DFT results

At the r²SCAN level, Ti2NbGa2 [P4/mbm, No. 127] shows a density of states N(E) averaged over approximately E_F ± 0.2 eV of 0.921 states/eV per atom, a G_VRH of 63.61 GPa, an E_Hill of 165.8 GPa, an elastic constant C11 of 248.2 GPa, an elastic constant C12 of 80.43 GPa and an elastic constant C13 of 126.2 GPa.